[PBE0-D3(BJ)/SMD//B3LYP-D4] aqueous-phase silicon–nitrogen bond hydrolysis assisted by H3PO4 in silicon nitride modeled as the Si(NHSiH3)(NH2)2-NHSiH3 cluster, associative pathway, 3 additional explicit waters, etchant concentration 1 mol/L (remark: this method missed its lab check): free energy of the adduct INT4 relative to the isolated reactants at 25 °C = -21.4 kJ/mol, ΔG(INT5, adduct) at 25 °C relative to separated reactants = -31.4 kJ/mol, Gibbs energy ΔG of transition state 6 (silicon–nitrogen bond cleavage) at 25 °C referenced to the reactants at infinite separation = -21.2 kJ/mol, G_rel of the product complex (25 °C, reference: infinitely separated reactants) = -77.0 kJ/mol
[r2SCAN with HSE06 band edges] α-Si3N4, point defect Pd_i, under the most favourable growth conditions for the dopant, Δμ_Pd = -0.28 eV relative to the elemental phase (remark: a lower state may be missing; an unsure finite-size correction; not checked against measurements): formation energy (charge -4, Fermi level at VBM) = 25.80 eV
[ωB97M(2)//PBE0-D3(BJ)] gas-phase reaction CHCOH → CHCO + H: enthalpy of reaction at 298 K = 298.5 kJ/mol
[r2SCAN+rVV10] SiH3(NiPr2) adsorption complex on clean Mo(110), coverage 0.89 per nm², reacted: split into SiC6H16N (on Mo) and H (on Mo), 1 Si-H bond opened (remark: this method missed its lab check; other products may be lower): energy of reactive adsorption from the gas phase, negative for exothermic adsorption = -3.79 eV
[DFT (LDA)] rutile TiO2 supercell (8 formula units) containing 1 oxygen vacancy and 2 Al substituting for Ti, lowest-energy config. found, (001) film, ε_biaxial = +1%, SG Cm (remark: not checked against measurements): energy of the strained cell relative to the stress-free cell = 6.0 meV per formula unit, average biaxial stress (+ tensile, − compressive) = 3.1 GPa
[ωB97X-D3(BJ)] gaseous AlFBr2⁻, doublet, anion of: dibromofluoroaluminium: ZPE = 0.115 eV
[DFT (r2SCAN)] amorphous mixed oxide of indium, gallium and zinc in the atomic proportions 1:3:6, O atom (bonded to 2 Ga and 1 Zn; 3.46 Å from the defect) at an O vacancy holding two H (charge +2; as one H on metal and a hydroxyl; the missing O was bonded to 1 Ga and 3 Zn; nearest metals Ga at 1.8 Å, Zn at 2.1 Å, Zn at 2.3 Å, Zn at 2.8 Å and Zn at 3.3 Å) (remark: not checked against measurements; a learned potential made the glass; the structure isn't a minimum in HSE06; without the cell's charged background, about 0.2 eV higher per unit of positive charge; with the core hole its sign may differ): O 1s XPS binding energy shift (initial-state approximation) referenced to the mean of all O sites in the defect-free film = -0.01 eV, O 1s binding energy shift in the initial-state approximation, relative to the same atom without the defect = 0.06 eV
[LDA on r2SCAN+rVV10 geometries] 180° ferroelectric domain wall lying in the (21-30) plane of wurtzite SiC, IDB* inversion domain boundary, kinks every 2½ unit cells, wall step by motion of these kinks, biaxial strain of +2% normal to the c axis (remark: not checked against measurements): E_DW = 499 mJ/m², barrier to domain-wall propagation by one step, whole wall moving together = 335.6 mJ/m²
[r2SCAN-D4/SMD//B3LYP-D4 with no outer waters and a literature proton hydration energy] H⁺ release from aqueous [Ni(C2H3O2)(H2O)5]⁺ to form dissolved [Ni(C2H3O2)(OH)(H2O)4], ligand, in any protonation state: acetate (remark: the same calculation in ωB97M-V/SMD missed its lab check; the method's mean absolute error on like measurements is 4.0 log units): dissociation constant (pKa, 25 °C) = 12.4
[ωB97M-V without VV10//ωB97X-D3(BJ)] gaseous SiCl2(OH2), name: aquadichlorosilicon (remark: not checked against measurements): isotropic static electronic polarizability = 10.2 Å3
[LAK on r2SCAN+rVV10 geometries] 2H-MoS2 (P63/mmc) with As on 1% of the S sites (3.7×10²⁰ cm⁻³), bulk layered crystal, periodic array of neutral dopants, at the undoped r2SCAN+rVV10 lattice, no spin-orbit coupling (remark: the same calculation in HSE06 missed its lab check): calculated dopant-induced band-gap change ΔE_g between host-derived band edges = -0.031 eV
[CCSD(T)//ωB97X-D3(BJ)] electron-induced dipolar dissociation (DD) of an isolated Ga(OH) molecule into Ga⁺ and [OH]⁻ (remark: not checked against measurements): thermodynamic threshold energy at 0 K = 8.90 eV